Calculated properties

| formula | space group | case | method | remark | highest phonon wavenumber at q = 0 (without LO–TO splitting) [cm-1] |
|---|---|---|---|---|---|
| cubic NiSi2 | #225 | -2% [001] uniaxial strain | PET-OMAD-S (machine-learned potential) | without LO-TO splitting | 341 |
| CdCl2-type MgCl2 | - | under biaxial strain of -1.2% in the (0001) plane | MACE-MPA-0+D3(BJ) (machine-learned potential) | without LO-TO splitting | 335 |
| WC-type VC | - | under biaxial strain of +1% in the (0001) plane | WC | without LO-TO splitting | 508 |
| HfSnS4 | - | two-dimensional crystal | MACE-MPA-0 (machine-learned potential) | without LO-TO splitting | 311 |
| rhombohedral Hf2Nb3N5 | #166 | - | PET-MAD-S 1.6 (machine-learned potential) | without LO-TO splitting | 555 |
| orthorhombic InGaAsSb | #25 | same cell size and shape as InGaPSb | GGA-PBEsol | without LO-TO splitting | 239 |
| monoclinic In3GaNAs3 | #6 | - | PET-OMAD-S (machine-learned potential) | without LO-TO splitting | 473 |
| MoSe2 | - | two-dimensional crystal | Stillinger-Weber (force field) | without LO-TO splitting | 403 |